r²SCAN+U run on Cu₂Ti₅O₁₁ (C2/m, no. 12) finished: calculated least direct gap = 1.21 eV
r²SCAN+rVV10 run on RbZr₄Cl₅ (P2/c, no. 13) finished: density = 4.18 g/cm³, energy above competing phases = 40 meV/atom, cohesive energy = 4.82 eV/atom, states at Fermi level = 0.11 per eV per atom
r²SCAN+U run on NiCoO₂ (R3̄m, no. 166) finished: shear modulus = 86 GPa, Young's modulus = 225 GPa
r²SCAN+rVV10 run on Ga₂GeTe (I4̄2d, no. 122) finished: calculated least direct gap = 0.78 eV
r²SCAN+rVV10 run on TlGeCl₃ (P2₁2₁2₁, no. 19) finished: bulk modulus = 15 GPa
r2SCAN meta-GGA run on (111)-oriented Ba₂FeWO₆ double perovskite surface (Fm3̄m, no. 225) finished: work function = 2.5 eV
r²SCAN+rVV10 run on Ac3P2S (Immm), (103) surface finished: surface energy = 0.8 J/m²
LDA against the same mixture relaxed again run on K₂BeSiS₄ (P2/c, no. 13), compare: mixture finished: energy in LDA above the mixture of its competing phases = 18 meV per atom
r2SCAN meta-GGA run on CaTa₂O₆ (R3, no. 146) finished: calculated band gap = 3.5 eV; vs measured: CaTa2O6 (phase not stated): band gap = 4.0 eV
r2SCAN meta-GGA run on Cs2Sc5Th3As4Te6 (R-3m) finished: magnetic moment = 0.0 μB per atom
r2SCAN meta-GGA run on TiNiPd₂ (P4/mmm, no. 123) finished: shear modulus = 96 GPa, Young's modulus = 249 GPa
r²SCAN+rVV10 run on Li4HgCdSn2S8 (Pm) finished: shear modulus = 16 GPa, Young's modulus = 42 GPa
r2SCAN meta-GGA run on Li₄Sr₂YAlSiN₆ (Cm, no. 8) finished: formation energy = -1.1 eV per atom
r²SCAN+U run on Ba2In2O5 (Ima2) finished: shear modulus = 42 GPa, Young's modulus = 111 GPa
r2SCAN meta-GGA run on W₂ReRh₃ (P2₁/m, no. 11) finished: root-mean-square Fermi velocity = 5.33 10⁵ m/s
r2SCAN meta-GGA run on (110)-oriented SrY₂Ge₄O₁₂ surface (P4/nbm, no. 125) finished: surface energy = 1.1 J/m²